crystal & symmetry & system & functional & remark & result \\
\hline
atomic F on TaSi$_2$(10-12), Si termination, precovered by 15.7 Si per nm² & - & 1.53 nm² cell & optB88-vdW//rev-vdW-DF2 & the same calculation in rev-vdW-DF2 missed its lab check on clean surfaces; the layer has a lower arrangement that the search missed; the layer is metastable & adsorption energy (negative values indicate binding) -5.50 eV \\
(Ca,Nb)-codoped HfO$_2$ in the non-polar Pbcn phase, with Ca on 3.12% and Nb on 6.25% of cation sites & - & stress-free, one quasi-random Hf29Nb2CaO64 cell & r2SCAN+rVV10 & not checked against measurements & smallest pseudocubic lattice constant 4.902 angstrom; pseudocubic lattice parameter b$_{pc}$, with a$_{pc}$ ≤ b$_{pc}$ ≤ c$_{pc}$ 5.204 angstrom; maximum pseudocubic lattice parameter 5.720 angstrom \\
clean (110) surface of tantalum & - & surface Ta atom (bonded to 10 Ta, and to 2 Cl and W of the adsorbate; 0.1 Å above the adsorbate-free surface's top heavy atom) beside the adsorbed product of the step WCl4* → WCl3* + Cl* (earlier: WCl5 dissociates at its bond to Cl), coverage 0.81 per nm² & PBEsol ΔSCF on r2SCAN+rVV10 geometries & its lab check passed, but had no case like this; the product may have lower forms & Ta 4f7/2 core-level binding energy relative to E$_F$ (calibrated against one experimental peak) 22.34 eV; Ta 4f7/2 chemical shift referenced to the substrate's own Ta 4f7/2 line 0.78 eV \\
pre-reactive complex for the protonolysis reaction Mo(OH)$_3$F$_3$ + H$_2$O → Mo(OH)$_4$F$_2$ + HF in the gas phase & - & singlet & PBE0-D3(BJ)//ωB97X-D3(BJ) & not checked against measurements & enthalpy relative to the separated reactants at 298 K -48.7 kJ/mol \\
oxygen-vacancy–fluorine complex near the interface of an amorphous ZrO$_2$ film on amorphous SiO$_2$ & - & 0.3 Å into the amorphous ZrO2 from interface 1 & HSE & one site in one model; shallow levels aren't counted & preferred charge state for a Fermi level at the valence band top of amorphous ZrO$_2$ 1 e; stable charge state at the CBM of amorphous ZrO$_2$ -1 e \\
gaseous LaCl2(OtBu) & - & name: (tert-butoxo)dichlorolanthanum & ωB97M-V//ωB97X-D3(BJ) & - & contribution of lanthanum 6s atomic orbitals to the molecular orbital holding the excess electron in the relaxed anion 46 %; contribution of lanthanum 5d atomic orbitals to the molecular orbital holding the excess electron in the relaxed anion 34 %; excess-electron MO fraction outside the free atoms' occupied AO shells (optimized anion) 19 %; √⟨r²⟩ of the excess-electron orbital at the anion's equilibrium structure 2.6 angstrom \\
reaction of [Ce(C$_2$O$_4$)(H$_2$O)$_6$]²⁺ with C$_2$O$_4$²⁻ in water to give [Ce(C$_2$O$_4$)$_2$(H$_2$O)$_5$] and H$_2$O & - & ligand, in any protonation state: oxalate & ωB97M-V/SMD//B3LYP-D4 with no outer waters & this method missed its lab check; the method's mean absolute error on like measurements is 9.3 log units & log10 K$_{assoc}$ at T = 25 °C 19.7; Δ$_r$G⦵(25 °C) -112.3 kJ/mol \\
monoclinic ZrO$_2$ & - & complex of H at an interstitial site and a Cl substitutional on O, charge -1, spin 1/2, on the O site with 3 Zr at a mean 2.09 Å, about C1 symmetry, nucleus: Zr with 7 O at 2.05 to 2.28 Å, 3.17 Å from the atom with the most spin & DD-PBE0 on HSE06 geometries & - & integrated spin magnetization in the atom's Voronoi volume 0.121 electrons \\
4H-SiC & P6$_3$mc & complex of a Cl substitutional on C and an As substitutional on Si, on the hexagonal site of C and the hexagonal site of Si, net spin 1 μB at charge +1 and 0 μB at charge 0 & r²SCAN & depends on the cell's size; such values missed their lab check & emission FWHM at 0 K for hole capture in charge state 0 0.45 eV \\
near-interface Ga vacancy, HfO$_2$ on (0001) GaN & - & 0.9 Å into the GaN from interface 1, the Ga face, (0001), of GaN against HfO2, at a site bonded to 3 N + 1 O & r²SCAN & one site in one model; the same calculation in HSE06 missed its lab check & thermodynamic charge-state transition energy (-2/-3) from the valence band top of GaN 1.58 eV \\
(010) 180° domain wall in orthorhombic Pca21 Zr$_{0.964}$Si$_{0.036}$O$_2$ & - & with the tetragonal pattern reversed and the polar layers in register, which is locally Pbca, one random arrangement of 168 sites & LDA on r2SCAN+rVV10 geometries & not checked against measurements; a lower form on the path isn't counted & domain wall formation energy (DWE) -10 mJ/m² \\
dissociation step Ru(PF$_3$)$_5$(ad) → Ru(PF$_3$)$_4$(ad) + PF$_3$(ad) on Ru(0001) precovered with 1.9 × 10¹⁴ PF$_3$/cm² & - & 1.59 nm² cell & r2SCAN+rVV10//rev-vdW-DF2 & the same calculation in rev-vdW-DF2 missed its lab check on clean surfaces' barriers; any barrier to entering the layer is left out; the saddle is mainly another motion than the bond's breaking; further bonds break past the saddle & E$_{TS}$ − E(gas-phase reactant) -0.89 eV \\
amorphous In-Zn oxide (In:Zn = 1:2) & - & O atom (bonded to 1 In and 3 Zn; 3.39 Å from the defect) at an O vacancy with one H 3.9 Å away (charge -1; as H on metal; the missing O was bonded to 1 In and 3 Zn; the metals nearest to the vacant site are In at 1.7 Å, Zn at 1.8 Å, In at 2.4 Å, In at 2.5 Å and Zn at 3.2 Å) & r²SCAN & not checked against measurements; a learned potential made the glass; it may ionize in a larger cell; metals trap two of the electrons, and in HSE06 such forms are almost never as stable as charge +1; includes a lasting rearrangement of the glass; without the cell's charged background, about 0.2 eV higher per unit of positive charge; with the core hole its sign may differ & ΔE$_B$(O 1s, initial state) with respect to the pristine-film O average -0.27 eV; initial-state chemical shift of the O 1s XPS binding energy from the same atom's defect-free value 0.05 eV \\
wurtzite GaN & - & complex of a Si substitutional on Ga and a Ca substitutional on Ga, net spin 1 μB at charge +1 and 0 μB at charge 0 & HSE & - & (+/0) defect level above the top of the valence band 0.22 eV; (+/0) defect level below the bottom of the conduction band 2.99 eV \\
CH$_3$CH(CH$_3$)CH(CH$_3$)CH$_3$ adsorbed on the Al/Ru-terminated RuAl(110) surface & - & - & detailed balance with unit sticking on rev-vdW-DF2 & this method missed its lab check on binding energies & base-10 logarithm of the desorption rate constant in s⁻¹ at 200 °C 8.4; base-10 logarithm of the desorption rate constant in s⁻¹ at 300 °C 9.8; base-10 logarithm of the desorption rate constant in s⁻¹ at 400 °C 10.7 \\
TaN & P-6m2 & Li diffusion via vacancies, on Ta's site, paired with a vacancy of Ta & r²SCAN & not checked against measurements; a structure wasn't relaxed in its final electronic state; activation energies built on it missed their lab check & migration barrier within the (001) plane 2.74 eV; upper bound on the migration barrier for three-dimensional diffusion 4.76 eV; maximum saddle-point energy of the dopant-moving jumps, with the lowest dopant–vacancy pair as zero 0.52 eV \\
gaseous SiH3(SiMe3) & - & name: (trimethylsilyl)silane & G0W0@ωB97X-D3(BJ)//ωB97X-D3(BJ) & - & electron binding energy of occupied level 7, numbered downward from the highest with degenerate levels taken together 15.5 eV; electron binding energy of occupied level 8, numbered downward from the highest with degenerate levels taken together 17.9 eV \\
amorphous oxide of In and Ga in the atomic ratio 3:1 & - & O atom (bonded to 4 In; 2.35 Å from the defect) at an O vacancy (charge +2; the missing O was bonded to 3 In and 1 Ga; nearest metals In at 2.1 Å, In at 2.2 Å, In at 2.6 Å, Ga at 2.6 Å and In at 3.6 Å) & LAK on r2SCAN geometries & such values missed their lab check; a learned potential made the glass & ¹⁷O quadrupolar coupling constant C_Q -1.10 MHz \\
otherwise H-passivated Ge(001)-2×1 surface & - & reaction AsH2* + H* → AsH* + H2(g) (elimination from an adsorbed fragment; the group's H leaves with the other site's H) at the two atoms of one dimer (Ge-AsH2 and Ge-H), 2.56 nm² cell & HSE06-D3(BJ)//r2SCAN+rVV10 & not checked against measurements; the path's product lies well above the lowest & E$_{rxn}$ to fully separated products 1.79 eV; E$_{rxn}$, adsorbed final state, no desorption 1.74 eV; energy required to desorb the gaseous product 0.05 eV \\
SiO$_2$-on-Si(001) system compressed by 1.5% along both in-plane axes & - & Si atom (bonded to 4 Si at 2.35 to 2.56 Å; 3.5 Å from the defect's centre; 7.6 Å into the Si from the interface) at a Si vacancy (charge 0; 7.7 Å into the Si from the interface) in a stack & r2SCAN ΔSCF on HSE06 geometries & atoms' shifts narrowly missed their lab check; one small model of the interface; the frozen core made Si's shifts 12% too large in test molecules & E$_B$(Si 2p, with defect) − E$_B$(Si 2p, same atom without defect) 0.15 eV \\
surface reaction PtF$_6$(ads) + B(ads) → PtF$_5$(ads) + BF(ads) on Pt(111) & - & - & rev-vdW-DF2 & - & length of the breaking Pt-F bond in the transition state 2.01 angstrom; TS F···B distance (bond formation) 2.23 angstrom; ν‡ (magnitude of the imaginary frequency, fixed slab) 27 cm-1; Bader charge on the adsorbate in the transition state (net) -0.33 e; ZPE correction to the forward barrier -0.02 eV \\
gaseous Pd(PF3)2 & - & name: bis(trifluorophosphine)palladium & G0W0@ωB97X-D3(BJ)//ωB97X-D3(BJ) & not checked against measurements & electron binding energy of occupied level 13, numbered downward from the highest with degenerate levels taken together 38.4 eV; electron binding energy of occupied level 14, numbered downward from the highest with degenerate levels taken together 39.8 eV \\
wurtzite Al$_{0.86}$B$_{0.14}$N(0001) sandwiched between short-circuited Mo-terminated MoN(0001) electrodes & - & 8 cation planes thick, ordered alloy with zigzag chains of the rarer cation, NiAs-type MoN strained to fit the film, single domain & LDA on r2SCAN+rVV10 geometries & not checked against measurements; the electrode is strained by up to 6.4%; an interface reacted & through-thickness electric field in the film (positive along P, negative against it) 1.0 MV/cm \\
bare β-Ga$_2$O$_3$ (010) surface & - & C atom (in C2H6N; bonded to 3 H and N; C-N 1.46 Å) of reacted SiH(NMe2)3 (split into C4H12N2Si (on Ga and O), H (on Ga) and C2H6N (on Ga)), coverage 0.73 per nm² & r2SCAN ΔSCF on r2SCAN+rVV10 geometries & its lab check passed, but had no case like this; the surface is metastable, as it has a lower form; other products may be lower & C 1s binding energy (referenced to the vacuum level of the adsorbate-free surface, calibrated to one measured line) 290.52 eV \\